Computed values

Crystal, Method, Shear modulus G [GPa], Elastic modulus [GPa], Poisson's ratio ν, Density [g/cm^3], Bulk modulus (K) [GPa], Universal anisotropy index A^U, observed
hexagonal NiSe, r²SCAN, 42.2, 110, 0.31, 7.08, 95.3, 0.07, "density = 7.2 g/cm³ (hexagonal, 298 K)"